Calculated properties

At the PBEsol level, Sc₂InBN₄ [#10] shows a modulus of rigidity (Hill average) of 59.80 GPa, a VRH-averaged elastic modulus E of 151.9 GPa, a Poisson's ratio (Voigt–Reuss–Hill average) of 0.270, a longitudinal acoustic velocity (polycrystalline average) of 6.527 km/s and a transverse elastic wave velocity in the polycrystal of 3.664 km/s.